[LDA] SrCaMgTeO6 (Cm, #8) (remark: doubtful: it includes the strain energy of another functional's geometry): mixing enthalpy with respect to C2/m Sr2MgTeO6 and C2/m Ca2MgTeO6 = 9.148 meV/atom